Crystal	Case	Method	Remark	Result
the reaction CHCHNH* → CHCHN* + H* on Ni/Si-terminated NiSi(010) (axes b < a < c)	-	harmonic transition-state theory on RPBE//rev-vdW-DF2	-	log10(k1/s⁻¹), forward step, T = 200 °C 1.6; log10(k1/s⁻¹), forward step, T = 300 °C 3.6; log10(k1/s⁻¹), forward step, T = 400 °C 5.0; log10 of the site-normalized backward rate constant in s⁻¹ at unit coverages, 300 °C 6.0
the reaction CH2CH* → CH2* + CH* on Al-terminated Ni2Al3(10-11)	-	harmonic transition-state theory on optB88-vdW//rev-vdW-DF2	the same calculation in rev-vdW-DF2 missed its lab check on barriers	log10(k1/s⁻¹), forward step, T = 200 °C 2.9; log10(k1/s⁻¹), forward step, T = 300 °C 4.8; log10(k1/s⁻¹), forward step, T = 400 °C 6.2; log10 of the site-normalized backward rate constant in s⁻¹ at unit coverages, 300 °C -6.7
elementary step Si2H6* → SiH3SiH2* + H* on the Si-terminated (111) surface of NiSi2 at a preadsorbed Si coverage of 15.6 nm⁻²	cell cross-section 1.15 nm^2	harmonic transition-state theory on RPBE//rev-vdW-DF2	the reactant is unbound in this method, so this means little	log10(k1/s⁻¹), forward step, T = 200 °C 4.2; log10(k1/s⁻¹), forward step, T = 300 °C 5.6; log10(k1/s⁻¹), forward step, T = 400 °C 6.6
the reaction NH2NH* → NHNH* + H* on Pt(111)	-	harmonic transition-state theory on r2SCAN+rVV10//rev-vdW-DF2	the same calculation in rev-vdW-DF2 missed its lab check on barriers	log10(k1/s⁻¹), forward step, T = 200 °C 4.5; log10(k1/s⁻¹), forward step, T = 300 °C 6.1; log10(k1/s⁻¹), forward step, T = 400 °C 7.2; log10 of the site-normalized backward rate constant in s⁻¹ at unit coverages, 300 °C 6.9